DFT results

Compound & System & Theory & Remark & Result \\
\hline
ZnSe (F-43m) with 6.25% of the Zn atoms replaced by Na (1.4×10²¹ cm⁻³) & non-SOC calculation, ordered array of neutral impurities, host at its undoped r2SCAN lattice constants & TASK on r2SCAN geometries & not checked against measurements & band velocity relative to the undoped band's (corrected for the array's band folding, at the Fermi surface) 0.82; spectral weight kept by the unfolded band (at the Fermi surface) 78 %; share of the band on Na (at the Fermi surface) 0.2 %; share of the band on the replaced atom before doping (at the Fermi surface) 1.5 % \\
AlAs (F-43m) with 6.25% of the As atoms replaced by Si (1.4×10²¹ cm⁻³) & non-SOC calculation, ordered array of neutral impurities, host at its undoped r2SCAN lattice constants & TASK on r2SCAN geometries & not checked against measurements; the mass is rough, as the band is strongly mixed & band velocity relative to the undoped band's (corrected for the array's band folding, at the Fermi surface) 1.02 \\
cubic SrTiO3 (Pm-3m) with Cl on 2.08% of the O sites (1.0×10²¹ cm⁻³) & periodic array of neutral dopants, at the undoped r2SCAN lattice, no spin-orbit coupling & HSE06 on r2SCAN geometries & not checked against measurements; forms that distort the whole host were lower & band velocity relative to the undoped band's (corrected for the array's band folding, at the Fermi surface) 1; spectral weight kept by the unfolded band (at the Fermi surface) 95 %; share of the band on Cl (at the Fermi surface) 0.2 %; share of the band on the replaced atom before doping (at the Fermi surface) 0.0 % \\
InN (space group P63mc) doped with 2.0×10²¹ cm⁻³ C (6.25% of the In sublattice) & neutral dopants repeated periodically, r2SCAN lattice constants of the undoped host, site symmetry m (C$_{s}$), SOC neglected & TASK on r2SCAN geometries & not checked against measurements; the host is distorted throughout the cell; the mass is rough, as the band is strongly mixed & band velocity relative to the undoped band's (corrected for the array's band folding, at the Fermi surface) 0.83 \\
Zn$_{2}$SnO$_{4}$ (P$_{4122}$), with 25% of Sn replaced by Si (3.1 × 10^21 cm^-3) & non-SOC calculation, ordered array of neutral impurities, host at its undoped r2SCAN lattice constants & DFT-r2SCAN & not checked against measurements & band velocity relative to the undoped band's (corrected for the array's band folding, conduction band, at the level that one electron per dopant would reach) 0.99; spectral weight kept by the unfolded band (conduction band, at the level that one electron per dopant would reach) 92 %; share of the band on Si (conduction band, at the level that one electron per dopant would reach) 1.2 %; share of the band on the replaced atom before doping (conduction band, at the level that one electron per dopant would reach) 5.5 % \\
α-Ga$_{2}$O$_{3}$ (R-3c) containing 1.3×10²¹ cm⁻³ substitutional H on O sites (2.08% site fraction) & non-SOC calculation, ordered array of neutral impurities, host at its undoped r2SCAN lattice constants & TASK on r2SCAN geometries & not checked against measurements; the mass is rough, as the band is strongly mixed & band velocity relative to the undoped band's (corrected for the array's band folding, at the Fermi surface) 0.56 \\
InSb (F-43m) with Ge on 6.25% of the Sb sites (9.0×10²⁰ cm⁻³) & periodic array of neutral dopants, at the undoped r2SCAN+rVV10 lattice, no spin-orbit coupling & HSE06 on r2SCAN geometries & not checked against measurements & band velocity relative to the undoped band's (corrected for the array's band folding, at the Fermi surface) 1.02; spectral weight kept by the unfolded band (at the Fermi surface) 95 %; share of the band on Ge (at the Fermi surface) 5.6 %; share of the band on the replaced atom before doping (at the Fermi surface) 4.9 % \\
R3m InGaZnO$_{4}$ with 11.1% of the Ga atoms replaced by B (1.4×10²¹ cm⁻³) & Ga and Zn ordered into separate layers, periodic C$_{1h}$ impurity centers in the neutral charge state, lattice vectors from r2SCAN before doping, SOC off & TASK on r2SCAN geometries & not checked against measurements; another form is close in energy, and other methods may prefer it & band velocity relative to the undoped band's (corrected for the array's band folding, conduction band, at the level that one electron per dopant would reach) 0.97; spectral weight kept by the unfolded band (conduction band, at the level that one electron per dopant would reach) 87 %; share of the band on B (conduction band, at the level that one electron per dopant would reach) 0.8 %; share of the band on the replaced atom before doping (conduction band, at the level that one electron per dopant would reach) 2.1 % \\